According to r²SCAN+rVV10, the reaction Si-H* + Hf(MeCp)2Me(OMe) → Si-OMe* + HfH(MeCp)2Me (Hf(MeCp)2Me(OMe) = methoxo(methyl)bis(methylcyclopentadienyl)hafnium) on H-passivated 4H-SiC(0001) with one H atom per top-layer Si (0.98 nm² of surface per supercell) (remark: on the hexagonally stacked one of this polytype's two terraces) has a Si-O distance at the transition state (a bond that the reaction forms) of 2.01 Å, a Hf-H distance at the transition state (a bond that the reaction forms) of 2.52 Å, a Si-H distance at the transition state (a bond that the reaction breaks) of 1.62 Å and a lower bound on the transition state's imaginary frequency of 29 cm-1.